Calculated properties

r2SCAN meta-GGA predicts that Tl2PdF5 (No. 123) has a volume of 19 Å³ per atom. r2SCAN meta-GGA predicts that LaZnSn (No. 194) has a net magnetic moment of 0.0 μB per atom. strained cells' levels (r2SCAN, without spin-orbit coupling) predicts that In4Sb2Se9 (No. 165) has an electrons' deformation potential of 3.7 eV. r2SCAN, without spin-orbit coupling, over all directions predicts that Ag3VO4 (silver orthovanadate) (No. 121) has a mean electron effective mass of 0.68 electron masses. HSE06+D3 predicts that Ca2CdAs2 (Cmc21) has a formation energy of -1.1 eV per atom. r2SCAN meta-GGA predicts that LaHg6 (No. 123) has a density of 11.91 g/cm³, an energy above competing phases of 21 meV/atom, a cohesive energy of 1.24 eV/atom and a states at Fermi level of 0.51 per eV per atom. r2SCAN+rVV10 predicts that the (111) face of CaZrTi2O7 (No. 2) has a surface energy of 1.0 J/m². Meep, on r2SCAN gives Hf3Si2 (No. 127) a contrast of the mask's dense lines of 95.4 % and a mask's difference in best focus between two pitches of 5.2 nm.